{"formula": "PtPd5As", "sg": "P4/mmm", "case": "Si substituting for As, 1 in 4", "xc": "SOGGA", "remark": "doubtful: it includes the strain energy of another functional's geometry", "substitution energy [eV]": -1.08}
{"formula": "Ga4IrFeY2(0 1 0) surface", "sg": "Amm2, No. 38", "case": "8.4 Å thin film", "xc": "hybrid DFT (HSE06)", "remark": "not the ground state", "net moment [μB per atom]": 0.38}
{"formula": "PbPdLa(10-10) surface", "sg": "P-62m, No. 189", "case": "13.4 Å thin film", "xc": "vdW-DF3-opt2", "work function [eV]": 3.25}
{"formula": "TaNi4P2", "sg": "P42/mnm", "xc": "DFT-PBEsol", "bulk modulus [GPa]": 243}